With DFT-r2SCAN, we obtain for CrFe2Pt (space group P4/mmm, no. 123) a formation energy from the elements of -0.22 eV atom⁻¹. With DFT-r2SCAN, we obtain for PbHfV2O8 (space group P-3m1, no. 164) a formation energy from the elements of -2.67 eV atom⁻¹.